Calculated properties

Y2SSe2 (P-6m2, hexagonal), -1% biaxial strain in the (0001) plane by PET-OMat-S (machine-learned potential) -> strain energy 3.001 meV per atom, mean in-plane stress (negative in compression) -1.631 GPa
ZnTe (F-43m, cubic), +1.5% biaxial strain in the (001) plane by MACE-MPA-0 (machine-learned potential) -> strain energy 2.231 meV per atom, mean in-plane stress (negative in compression) 0.789 GPa
ZB InP, -4.5% biaxial strain in the (001) plane by LDA -> strain energy 32.58 meV per atom, mean in-plane stress (negative in compression) -4.872 GPa
BaCaLuAsO6 (P42/mmc, tetragonal), +1% biaxial strain in the (001) plane by PET-OMat-S (machine-learned potential) -> strain energy 2.464 meV per atom, mean in-plane stress (negative in compression) 2.959 GPa
MoPt2-type VNi2, +1.5% uniaxial strain along [100] by MEAM (force field) -> strain energy 1.581 meV per atom, σ (uniaxial, tension positive) 2.757 GPa
cubic perovskite AlLaO3, +1% uniaxial strain along [110] by GGA-PBEsol -> strain energy 1.084 meV per atom, σ (uniaxial, tension positive) 3.451 GPa
Cd3S2Se (P3m1, trigonal), -3% biaxial strain in the (0001) plane by GGA-PBE -> strain energy 14.81 meV per atom, mean in-plane stress (negative in compression) -2.766 GPa
InGaAl2O6 (R3, rhombohedral), +3% uniaxial strain along [11-20], other dimensions held by GGA-PBEsol -> strain energy 9.769 meV per atom, σ (uniaxial, tension positive) 10.94 GPa